DFT results

ordered AlAs0.75P0.25 [P-43m] was studied in PET-OMAD-S+D3(BJ) (machine-learned potential), where its shear modulus (Hill average) equals 37.21 GPa, its Young's modulus (Hill average) equals 96.16 GPa, its highest zone-centre vibration of the computed cell equals 406.8 cm⁻¹, its energy of mixing from AlAs and AlP in the F-43m structure equals 3.191 meV/atom, its Poisson's ratio (Hill average) equals 0.292 and its Vickers hardness (empirical estimate) equals 5.619 GPa.
Within DFT (PBE), a two-dimensional structure of CrBr2Cl (remark: doubtful: it includes the strain energy of another functional's geometry) is found to have a formation energy of -1.00 eV/atom.
The (100) surface of KAg2AsO4 [I-42m] (11.8 Å film) was studied in revPBE+D3(BJ), where its ionization potential equals 5.14 eV.
Within DFT (PBEsol), Ni3Pt2Fe5 [P4/mmm] is found to have a density of states within about 0.4 eV of the Fermi level of 0.851 states/eV per atom, a spin polarisation near the Fermi level of -42.87 % and a largest spin moment on one atom of 2.714 μB.